Computed values

## CoNiGeSi in P2₁, +1.5% biaxial strain in the (010) plane
MACE-MPA-0 (machine-learned potential) results
strain-induced change in total energy: 4.042 meV atom⁻¹
mean in-plane stress σ∥ (positive = tensile): 3.547 GPa

## Y₂TaNbO₈ in C2, +2.4% biaxial strain in the (010) plane, other dimensions held
SevenNet-l3i5 (machine-learned potential) results
strain-induced change in total energy: 15.48 meV atom⁻¹
mean in-plane stress σ∥ (positive = tensile): 7.606 GPa

## Ga₂TeSe in P-3m1, -3.6% uniaxial strain along [0001], other dimensions held
PBE+D3(BJ) results
strain-induced change in total energy: 5.598 meV atom⁻¹
uniaxial stress (tension positive): -1.854 GPa

## Pb₂ZrSnO₆ in Amm2, -1% biaxial strain in the (100) plane
MACE-MPA-0 (machine-learned potential) results
strain-induced change in total energy: 2.155 meV atom⁻¹
mean in-plane stress σ∥ (positive = tensile): -2.400 GPa

## In4P2AsSb in P-4m2, -0.75% biaxial strain in the (001) plane
PW91 results
strain-induced change in total energy: 0.944 meV atom⁻¹
mean in-plane stress σ∥ (positive = tensile): -0.562 GPa

## hexagonal-diamond Ge in P6₃/mmc, -1.2% biaxial strain in the (0001) plane
DFT-LDA results
strain-induced change in total energy: 3.705 meV atom⁻¹
mean in-plane stress σ∥ (positive = tensile): -2.330 GPa

## 2H-WSe₂, +3% uniaxial strain along [11-20], other dimensions held
DFT-LDA results
strain-induced change in total energy: 11.08 meV atom⁻¹
uniaxial stress (tension positive): 5.830 GPa

## TiVGe₂Si₂ in F222, +1.6% uniaxial strain along [100], other dimensions held
PET-OMAD-S (machine-learned potential) results
strain-induced change in total energy: 3.116 meV atom⁻¹
uniaxial stress (tension positive): 4.323 GPa

## TiO₂ in P3₂21, +0.8% biaxial strain in the (0001) plane
GFN1-xTB (tight binding) results
strain-induced change in total energy: 0.401 meV atom⁻¹
mean in-plane stress σ∥ (positive = tensile): 0.472 GPa

## TiSi₂O₆ in C222, +1% uniaxial strain along [100]
rigid-ion Morse (force field) results
strain-induced change in total energy: 0.540 meV atom⁻¹
uniaxial stress (tension positive): 1.118 GPa

## Cs₂AgYCl₆ in Fm-3m, +4.5% uniaxial strain along [001], other dimensions held
PET-MAD-S 1.6 (machine-learned potential) results
strain-induced change in total energy: 6.992 meV atom⁻¹
uniaxial stress (tension positive): 1.421 GPa

## Sn₃SiGe₂ in Imm2, -2% biaxial strain in the (001) plane
r2SCAN meta-GGA results
strain-induced change in total energy: 7.154 meV atom⁻¹
mean in-plane stress σ∥ (positive = tensile): -2.078 GPa

## B2 CuPd in Pm-3m, +2% biaxial strain in the (001) plane
SevenNet-0 (machine-learned potential) results
strain-induced change in total energy: 0.348 meV atom⁻¹
mean in-plane stress σ∥ (positive = tensile): 0.274 GPa

## B₆N₅P in Cm, -2.4% biaxial strain in the (001) plane
MACE-MPA-0 (machine-learned potential) results
strain-induced change in total energy: 13.81 meV atom⁻¹
mean in-plane stress σ∥ (positive = tensile): -13.34 GPa

## Co₃Ni₂Si₁₀ in Immm, +2.4% shear strain between [001] and [100]
DFT (PBE) results
strain-induced change in total energy: 0.981 meV atom⁻¹
shear stress component: 1.066 GPa

## WTiO₄ in Pmn2₁, -1% biaxial strain in the (001) plane
PET-OMAD-S (machine-learned potential) results
strain-induced change in total energy: 1.612 meV atom⁻¹
mean in-plane stress σ∥ (positive = tensile): -2.345 GPa

## CdHgSSe in Pmm2, +3.6% biaxial strain in the (001) plane
r2SCAN meta-GGA results
strain-induced change in total energy: 8.348 meV atom⁻¹
mean in-plane stress σ∥ (positive = tensile): 1.350 GPa

## Ga₂AlN₃ in P3m1, +1.6% biaxial strain in the (10-10) plane, other dimensions held
PET-MAD-S 1.6 (machine-learned potential) results
strain-induced change in total energy: 8.059 meV atom⁻¹
mean in-plane stress σ∥ (positive = tensile): 7.023 GPa

## MnP-type NiSi, +1% biaxial strain in the (001) plane
PET-OMat-S (machine-learned potential) results
strain-induced change in total energy: 1.828 meV atom⁻¹
mean in-plane stress σ∥ (positive = tensile): 2.236 GPa

## ZrSnSe₄ in I-4, +4.5% biaxial strain in the (110) plane
DFT (PBEsol) results
strain-induced change in total energy: 10.35 meV atom⁻¹
mean in-plane stress σ∥ (positive = tensile): 1.282 GPa

## SrTiO3 in Amm2, +1.6% uniaxial strain along [100], other dimensions held
r2SCAN meta-GGA results
strain-induced change in total energy: 3.002 meV atom⁻¹
uniaxial stress (tension positive): 4.981 GPa

## Hf₄ZnSn in C2/m, +1.5% biaxial strain in the (001) plane
PET-OMat-S (machine-learned potential) results
strain-induced change in total energy: 4.613 meV atom⁻¹
mean in-plane stress σ∥ (positive = tensile): 2.374 GPa

## Hf₂ZrS₄Se₂, sheet, +3.2% uniaxial strain along a shortest lattice vector, other dimensions held
DFT (PBEsol) results
strain-induced change in total energy: 9.006 meV atom⁻¹
uniaxial stress as force per unit width (positive for tension): 2.294 N/m

## Mn₂P₂S₃Te₃, sheet, +1% biaxial strain in its plane
SevenNet-0 (machine-learned potential) results
strain-induced change in total energy: 0.988 meV atom⁻¹
mean normal membrane stress (tension positive): 0.425 N/m

## InGa₃N₂As₂ in Pm, +1% uniaxial strain along [010]
MACE-MPA-0 (machine-learned potential) results
strain-induced change in total energy: 0.450 meV atom⁻¹
uniaxial stress (tension positive): 0.800 GPa

## Sr₄CuCoN₄ in C2/m, +1% biaxial strain in the (001) plane, other dimensions held
DFT (PBEsol) results
strain-induced change in total energy: 1.738 meV atom⁻¹

## Zr₃GeO₈ in I-42m, +0.8% biaxial strain in the (001) plane
rigid-ion Morse (force field) results
strain-induced change in total energy: 2.699 meV atom⁻¹
mean in-plane stress σ∥ (positive = tensile): 4.813 GPa

## TlI, sheet, +3% biaxial strain in its plane
DFT (PBE) results
strain-induced change in total energy: 8.333 meV atom⁻¹
mean normal membrane stress (tension positive): 0.632 N/m

## InGaSe₂ in P4/mmm, +4.5% biaxial strain in the (001) plane, other dimensions held
PET-OMAD-S (machine-learned potential) results
strain-induced change in total energy: 31.28 meV atom⁻¹
mean in-plane stress σ∥ (positive = tensile): 4.338 GPa

## BaSrTi2O6 in P4/mmm, -2.4% biaxial strain in the (100) plane
rigid-ion Morse (force field) results
strain-induced change in total energy: 10.94 meV atom⁻¹
mean in-plane stress σ∥ (positive = tensile): -6.092 GPa

## MgCd₃Te₄ in P3m1, +3% uniaxial strain along [11-20]
MACE-MPA-0 (machine-learned potential) results
strain-induced change in total energy: 3.124 meV atom⁻¹
uniaxial stress (tension positive): 0.922 GPa

## γ-Si₃N₄, -0.8% biaxial strain in the (110) plane
r2SCAN meta-GGA results
strain-induced change in total energy: 2.998 meV atom⁻¹
mean in-plane stress σ∥ (positive = tensile): -6.748 GPa